Simulation summary

Task: estimate the r2SCAN meta-GGA result for Ca2ZnGe2O7 in P-421m.
Answer: quadrupole coupling size (Zn) 0.587 MHz, highest NQR line (Zn) 0.176 MHz, field gradient Vzz (Ge) 9.75 ×10²¹ V/m², field gradient's asymmetry (Ge) 0.88, quadrupole coupling size (Ge) 46.2 MHz and highest NQR line (Ge) 7.19 MHz

Task: estimate the r²SCAN+U result for CrLiBO3 in P-1, #2.
Answer: quadrupole coupling size (Cr) 30.0 MHz, highest NQR line (Cr) 15.2 MHz, field gradient Vzz (B) 2.85 ×10²¹ V/m², field gradient's asymmetry (B) 0.14, quadrupole coupling size (B) 2.80 MHz and highest NQR line (B) 1.40 MHz

Task: estimate the r2SCAN meta-GGA result for AgLiNa2Se2 in Ibam, #72.
Answer: quadrupole coupling size (Li) 0.043 MHz, highest NQR line (Li) 0.022 MHz, field gradient Vzz (Ag) -0.47 ×10²¹ V/m², field gradient's asymmetry (Ag) 0.31, field gradient Vzz (Se) 11.0 ×10²¹ V/m² and field gradient's asymmetry (Se) 0.47

Q: What does r2SCAN meta-GGA give for AlGaSr in P4/nmm, #129?
A: The quadrupole coupling size (Ga) is 0.954 MHz, the highest NQR line (Ga) is 0.477 MHz, the field gradient Vzz (Al) is -1.63 ×10²¹ V/m², the field gradient's asymmetry (Al) is 0.00, the quadrupole coupling size (Al) is 5.78 MHz and the highest NQR line (Al) is 1.73 MHz.

Q: What does r2SCAN meta-GGA give for CaAl2O7B2 in R-3c, #167?
A: The quadrupole coupling size (Al) is 11.1 MHz, the highest NQR line (Al) is 3.32 MHz, the field gradient Vzz (B) is 2.72 ×10²¹ V/m², the field gradient's asymmetry (B) is 0.00, the quadrupole coupling size (B) is 2.67 MHz and the highest NQR line (B) is 1.34 MHz.

Q: What does r2SCAN meta-GGA give for Pt2PdB in Imma, #74?
A: The quadrupole coupling size (B) is 0.094 MHz and the highest NQR line (B) is 0.048 MHz.

Task: estimate the r2SCAN meta-GGA result for InCuMg in Pnma, #62.
Answer: quadrupole coupling size (Cu) 4.81 MHz, highest NQR line (Cu) 2.52 MHz, field gradient Vzz (In) 15.1 ×10²¹ V/m², field gradient's asymmetry (In) 0.78, quadrupole coupling size (In) 282 MHz and highest NQR line (In) 44.6 MHz

Task: estimate the r2SCAN meta-GGA result for CePdSb in P63/mmc.
Answer: quadrupole coupling size (Sb) 128 MHz and highest NQR line (Sb) 38.4 MHz